Computed values

lone Co atom on a substrate-free pristine 1T-ZrS2 single layer, initial adsorption site, periodic layer of 48 atoms per supercell / HSE06+rVV10 on r²SCAN+rVV10 geometries (remark: the spin state depends on the k-mesh) / highest occupied level relative to vacuum on the atom side: -5.22 eV / lowest unoccupied eigenvalue aligned to the electrostatic vacuum potential on the atom's side: -4.91 eV
Bi single atom on defective free-standing 1H-WS2 monolayer with a seven-atom vacancy (1 W + its 6 S neighbours), initial adsorption site, periodic layer of 74 atoms per supercell / HSE06+rVV10 on r²SCAN+rVV10 geometries / highest occupied level relative to vacuum on the atom side: -5.80 eV / lowest unoccupied eigenvalue aligned to the electrostatic vacuum potential on the atom's side: -5.34 eV
Ag adatom on free-standing 1L 1H-WSe2 with a V_W + 3V_Se defect complex of adjacent sites, cut from the upper face, adsorbed from above, 77-atom sheet supercell / HSE06+rVV10 on r²SCAN+rVV10 geometries / highest occupied level relative to vacuum on the atom side: -5.14 eV / lowest unoccupied eigenvalue aligned to the electrostatic vacuum potential on the atom's side: -4.41 eV
single Ga atom on freestanding 1T-HfS2 monolayer with one S vacancy in the top S layer, adsorbed from above, 47-atom sheet supercell / HSE06+rVV10 on r²SCAN+rVV10 geometries (remark: the spin state depends on the k-mesh) / highest occupied level relative to vacuum on the atom side: -5.08 eV / lowest unoccupied eigenvalue aligned to the electrostatic vacuum potential on the atom's side: -4.82 eV
one tin atom on an unsupported, defect-free monolayer of 1H-MoS2, initial adsorption site, periodic layer of 81 atoms per supercell / HSE06+rVV10 on r²SCAN+rVV10 geometries / highest occupied level relative to vacuum on the atom side: -4.94 eV / lowest unoccupied eigenvalue aligned to the electrostatic vacuum potential on the atom's side: -4.12 eV
isolated Mo atom on suspended defect-free single-layer 2H-MoS2, strained 2% biaxially in tension, initial adsorption site, periodic layer of 81 atoms per supercell / r²SCAN+rVV10 / highest occupied level relative to vacuum on the atom side: -5.04 eV / lowest unoccupied eigenvalue aligned to the electrostatic vacuum potential on the atom's side: -4.35 eV
Sc on free-standing 1L h-BN with a single-ring hexavacancy, initial adsorption site, periodic layer of 66 atoms per supercell / r²SCAN+rVV10 / highest occupied level relative to vacuum on the atom side: -4.68 eV / lowest unoccupied eigenvalue aligned to the electrostatic vacuum potential on the atom's side: -3.11 eV
single Mg atom on freestanding 1T-SnS2 monolayer with one S vacancy in the top S layer, adsorbed from above, 47-atom sheet supercell / r²SCAN+rVV10 / highest occupied level relative to vacuum on the atom side: -5.64 eV / lowest unoccupied eigenvalue aligned to the electrostatic vacuum potential on the atom's side: -4.68 eV
one Mo atom on free-standing monolayer 1H-WSe2 with a vacancy of one W and all its six Se neighbours, where it lands, in a periodic sheet of 74 atoms / r²SCAN+rVV10 / highest occupied level relative to vacuum on the atom side: -5.22 eV / lowest unoccupied eigenvalue aligned to the electrostatic vacuum potential on the atom's side: -4.74 eV
single In atom on freestanding monolayer h-BN with a tetravacancy (one B and its three nearest neighbours missing), initial adsorption site, periodic layer of 68 atoms per supercell / HSE06+rVV10 on r²SCAN+rVV10 geometries / highest occupied level relative to vacuum on the atom side: -3.51 eV / lowest unoccupied eigenvalue aligned to the electrostatic vacuum potential on the atom's side: -2.44 eV
single In atom on free-standing ML 1T-ZrS2 with a top-bottom S vacancy pair at the shortest possible separation, initial adsorption site, periodic layer of 46 atoms per supercell / r²SCAN+rVV10 (remark: the spin state depends on the k-mesh) / highest occupied level relative to vacuum on the atom side: -5.03 eV / lowest unoccupied eigenvalue aligned to the electrostatic vacuum potential on the atom's side: -4.90 eV
h-BN monolayer, free-standing, with a 21.8° tilt grain boundary of 5- and 7-membered rings with like-atom B-B bonds, and one Zr atom, adsorbed from above, 96-atom sheet supercell / r²SCAN+rVV10 (remark: the cell has a second, opposite boundary) / highest occupied level relative to vacuum on the atom side: -3.37 eV / lowest unoccupied eigenvalue aligned to the electrostatic vacuum potential on the atom's side: -2.58 eV